Crystal  Space group  Method  Remark  Result  measured
CuInAlTe4  P21/m  r2SCAN+rVV10  -  magnetization M 0.0 Bohr magnetons per atom  -
AgCuF3  Pnma  r2SCAN+rVV10  -  crystallographic density D_x 6.22 g/cm^3; energy of cohesion 3.59 eV atom⁻¹  -
1T-ZrS2  P-3m1  r2SCAN+rVV10  -  crystallographic density D_x 3.76 g/cm^3; energy relative to competing phases -55 meV atom⁻¹; energy of cohesion 5.84 eV atom⁻¹  density = 3.87 g/cm³ (hexagonal), cohesive energy = 5.98 eV per atom (heats of formation)
tetragonal YZn2MoO6  P4_2/n, #86  DFT (r2SCAN)  the magnetic order is undecided  largest local moment 0.51 μB; μ_0M_s 0.11 T; E(lowest non-FM order) − E(FM) 0.0 meV per magnetic atom  -
tetragonal Ti3InBi  I4/mmm, #139  r2SCAN+rVV10  -  magnetization M 0.0 Bohr magnetons per atom  -
orthorhombic BaCdAs2  Imm2, #44  HSEsol  -  volume 27 Å³/atom  -
tetragonal CaCuSeF  P4/nmm, #129  the RPA on the bulk modulus (on r2SCAN's orbitals)  -  bulk modulus in the random-phase approximation 75 GPa  -
(100) monoclinic Cu2TiO3 surface  C2/m, #12  DFT (r2SCAN)  -  surface energy σ 0.3 J m⁻²  -
(01-15) rhombohedral Cs4CI3 surface  R-3m, #166  DFT (r2SCAN)  -  surface energy σ 0.1 J m⁻²  -
monoclinic BaMnCrO6  P2_1/m, #11  r2SCAN+U  -  volume 15 Å³/atom  -
rhombohedral V2Rh5Ga2Al  R-3m, #166  DFT (r2SCAN)  -  magnetization M 0.0 Bohr magnetons per atom  -
monoclinic HfSiF8  P2_1, #4  r2SCAN+rVV10  -  volume 13 Å³/atom  -